First-principles data

GGA-PBEsol gives cubic Li2O8Ti3V in P4_332, cubic (remark: not the ground state) a C44 of 83.21 GPa, a maximum local spin moment of 1.510 μ_B, a Hill-averaged Poisson ratio of 0.281, a longitudinal acoustic velocity (polycrystalline average) of 7.595 km/s, a shear sound speed (polycrystalline) of 4.189 km/s and a Debye temperature from elastic constants of 640.4 K.